1. Ti₄ZnN₃ (P6₃/mmc, no. 194): DFT (r2SCAN) lattice constant a 2.994 Å, lattice constant c 23.12 Å
2. Rb₄SSe (R3̄m, no. 166), substitutional cesium on the rubidium site (10-fold site), 1/16 substitution: DFT (r2SCAN) lattice constant a 5.612 Å, lattice constant c 27.48 Å, mean distance from the doped site to its 10 nearest neighbours 3.758 Å, change in volume per atom 0.994 %
3. Pd₈AgTe₂ (C2/m, no. 12): DFT-PBEsol lattice constant a 14.68 Å, lattice constant b 4.070 Å, lattice constant c 6.330 Å, density 11.30 g/cm³, mean distance to the nearest neighbour 2.660 Å, β of the conventional cell 109.3 °
4. Y₃Ru₃Ga₈ (C2/m, no. 12), substitutional iron on the ruthenium site (4-fold site), 1/6 substitution: DFT (r2SCAN) lattice constant a 13.20 Å, lattice constant b 9.549 Å, lattice constant c 4.170 Å, mean distance from the doped site to its 4 nearest neighbours 2.601 Å, change in volume per atom -1.042 %
5. Ba3Y2MoO9 (P-3m1): DFT (r2SCAN) lattice constant a 6.036 Å, lattice constant c 7.364 Å
6. KLiMgO₂ (C2/m, no. 12): DFT (r2SCAN) lattice constant a 10.81 Å, lattice constant b 3.348 Å, lattice constant c 8.258 Å
7. Ca₄HfNb₃N₈ (R3̄m, no. 166): DFT (r2SCAN) lattice constant a 6.397 Å, lattice constant c 16.65 Å
8. Cd₃SeTe₂ (P4̄m2, no. 115), substitutional arsenic on the tellurium site (site 2 of 3), 1/8 substitution: DFT (r2SCAN) lattice constant a 4.479 Å, lattice constant c 19.36 Å, mean distance from the doped site to its 4 nearest neighbours 2.613 Å, change in volume per atom -1.956 %
9. TiAu4Zn3 (P4/mmm), Cd substituting for Au, 1 in 16: DFT (r2SCAN) lattice constant a 4.382 Å, lattice constant c 6.705 Å, mean distance from the doped site to its 8 nearest neighbours 2.855 Å, change in volume per atom 0.603 %
10. Zr₃Nb₂Sn₃ (P6₃/mcm, no. 193), substitutional cadmium on the tin site, 1/12 substitution: DFT (r2SCAN) lattice constant a 8.367 Å, lattice constant c 5.623 Å, mean distance from the doped site to its 11 nearest neighbours 3.014 Å, change in volume per atom -0.114 %
11. Y₄Sb₃Bi (Pm3̄m, no. 221), substitutional tellurium on the bismuth site, 1/4 substitution: DFT (r2SCAN) lattice constant a 6.227 Å, mean distance from the doped site to its 6 nearest neighbours 3.136 Å, change in volume per atom -0.578 %
12. 6R-TaSe₂ (R3m, no. 160), substitutional silicon on the selenium site (site 3 of 4), 1/16 substitution: r2SCAN+D3(BJ) lattice constant a 3.508 Å, lattice constant c 37.76 Å, mean distance from the doped site to its 3 nearest neighbours 2.506 Å, change in volume per atom 2.167 %